Simulation summary

Compound; Symmetry; Functional; Remark; Energy relative to the Cm order with 60% unlike pairs [meV/atom]
Rb2GeBr3Cl2I; P1; PBE0; doubtful: it includes the strain energy of another functional's geometry; 5.287